First-principles data

| Compound | Space group | System | observed | Method | Remark | Result |
|---|---|---|---|---|---|---|
| SnSeS | P1, no. 1 | +1% biaxial strain in (001), no Poisson relaxation | - | r2SCAN+D3(BJ) | - | directionally averaged hole effective mass (harmonic mean) 0.577 m_e |
| CaPbSn2O6 (calcium lead tin oxide) | P4/mmm, no. 123 | - | - | GGA-PBE | doubtful | directionally averaged hole effective mass (harmonic mean) 1.237 m_e |
| Ge2ZnO3 | P4mm, no. 99 | at the lattice parameters of Sn2ZnO3 | - | rev-vdW-DF2 | - | directionally averaged hole effective mass (harmonic mean) 0.884 m_e |
| WMoSe3Te | P3m1, no. 156 | (0001) plane strained biaxially by -3.6% | - | r2SCAN+D3(BJ) | - | directionally averaged hole effective mass (harmonic mean) 2.982 m_e; strain energy 40.71 meV per atom; half-trace of the in-plane stress tensor (compression negative) -8.786 GPa |
| ZnSn3O4 | P4mm | - | - | DFT-LDA | - | directionally averaged hole effective mass (harmonic mean) 0.956 m_e |
| 4H-zinc monosulfide | P63mc, no. 186 | +1.6% biaxial strain in (10-10), no Poisson relaxation | unstrained ZnS (phase not stated): hole mass = 0.58 m_e | PBE+D4 | - | directionally averaged hole effective mass (harmonic mean) 0.427 m_e |
| SnGeSeTe | R3m, no. 160 | - | - | r2SCAN meta-GGA | doubtful | directionally averaged hole effective mass (harmonic mean) 0.145 m_e |
| Li2MgSb2O7 | I4/mmm, no. 139 | external pressure of 12 GPa | - | GGA-PBE | - | directionally averaged hole effective mass (harmonic mean) 1.458 m_e |
| Li2BiSbO6 | P4/m, no. 83 | at the lattice parameters of Li2TaSbO6 | - | GGA-PBE | doubtful | directionally averaged hole effective mass (harmonic mean) 1.633 m_e |
| Sn5MgO6 (tin magnesium oxide) | P4mm, no. 99 | - | - | PBE+D3(BJ) | - | directionally averaged hole effective mass (harmonic mean) 1.408 m_e |
| Sr2TiSnO6 | P4mm | - | - | TPSS | - | directionally averaged hole effective mass (harmonic mean) 1.066 m_e |
| Ca4NSbBr2 | I-4m2, no. 119 | external pressure of 1 GPa | - | revPBE+D3(BJ) | doubtful | directionally averaged hole effective mass (harmonic mean) 0.895 m_e |
| Ga3PAs2 | Cc, no. 9 | +2.25% biaxial strain in (010), no Poisson relaxation | - | GLLB-SC | - | directionally averaged hole effective mass (harmonic mean) 0.137 m_e |
| SiGe | R-3m, no. 166 | (0001) plane strained biaxially by -0.75% | - | optB88-vdW | - | directionally averaged hole effective mass (harmonic mean) 0.087 m_e; strain energy 1.422 meV per atom; half-trace of the in-plane stress tensor (compression negative) -1.388 GPa |
| geikielite (MgTiO3) | R-3 | - | - | mBJ | doubtful | directionally averaged hole effective mass (harmonic mean) 2.916 m_e |
| Pb3STe2 | Cmcm, no. 63 | - | - | GGA-PBEsol | doubtful: the gap is so narrow that the bands may be inverted | directionally averaged hole effective mass (harmonic mean) 0.129 m_e |
| SnHf5N8 (tin hafnium nitride) | R-3m, no. 166 | - | - | GGA-PBE | - | directionally averaged hole effective mass (harmonic mean) 0.632 m_e |
| GeSi11 | Cm, no. 8 | (001) plane strained biaxially by +1.2% | - | GGA-PBE | - | directionally averaged hole effective mass (harmonic mean) 0.202 m_e; strain energy 3.292 meV per atom; half-trace of the in-plane stress tensor (compression negative) 2.100 GPa |
| BaAl2TiO6 (barium aluminum titanium oxide) | P4/mmm, no. 123 | - | - | r2SCAN meta-GGA | - | directionally averaged hole effective mass (harmonic mean) 1.726 m_e |
| Cs2Pb2Cl3Br3 | Pmmm, no. 47 | uniaxial [010] strain of +0.8% | - | DFT-LDA | - | directionally averaged hole effective mass (harmonic mean) 0.153 m_e |
| Mg4SnSiO8 | P3m1, no. 156 | uniaxial [0001] strain of +1% | - | DFT-LDA | - | directionally averaged hole effective mass (harmonic mean) 3.479 m_e; strain energy 0.954 meV per atom; σ_uniaxial (tensile > 0) 2.781 GPa |
| Ba3Ti2SnO9 | Pmm2 | - | - | r2SCAN meta-GGA | doubtful | directionally averaged hole effective mass (harmonic mean) 1.218 m_e |
| W2TeO9 | Cmmm, no. 65 | - | - | r2SCAN meta-GGA | doubtful | directionally averaged hole effective mass (harmonic mean) 1.700 m_e |
| GeSiO4 | I-4 | on the lattice of SnSiO4 | - | GGA-PBE | - | directionally averaged hole effective mass (harmonic mean) 3.767 m_e |
| NaAg7O4 (sodium silver oxide) | R-3m, no. 166 | at the lattice parameters of CuAg7O4 | - | mBJ | - | directionally averaged hole effective mass (harmonic mean) 0.673 m_e |
| GeP | - | sheet, -1% biaxial strain in its plane | - | DFT-LDA | - | directionally averaged hole effective mass (harmonic mean) 1.265 m_e |
| Pb2TiSnO6 (lead titanium tin oxide) | Amm2, no. 38 | - | - | optB86b-vdW | doubtful | directionally averaged hole effective mass (harmonic mean) 0.648 m_e |
| HfZr2TiO8 (hafnium zirconium titanium oxide) | C2/m, no. 12 | - | - | GGA-PBE | - | directionally averaged hole effective mass (harmonic mean) 2.080 m_e |
| Zn2TiSnO6 (zinc titanium tin oxide) | R3, no. 146 | at the lattice parameters of Cd2TiSnO6 | - | GGA-PBE | doubtful | directionally averaged hole effective mass (harmonic mean) 1.382 m_e |
| KNaBi2Hf4O12 | Pmm2 | - | - | GGA-PBEsol | - | directionally averaged hole effective mass (harmonic mean) 1.753 m_e |
| titanium orthosilicate (TiSiO4) | Cmmm, no. 65 | - | - | GGA-PBE | - | directionally averaged hole effective mass (harmonic mean) 1.897 m_e; GH 144.5 GPa; VRH-averaged elastic modulus E 359.9 GPa |
| rock-salt CaO | Fm-3m | - | - | r2SCAN meta-GGA | - | directionally averaged hole effective mass (harmonic mean) 0.884 m_e |